Rh2Pd2SbAs in P4mm, -2% uniaxial strain along [110] by r²SCAN => density of states N(E) averaged over approximately EF ± 0.2 eV 0.146 states/eV per atom, energy relative to the unstrained structure 3.905 meV atom⁻¹, applied uniaxial stress (σ > 0 for tension) -3.869 GPa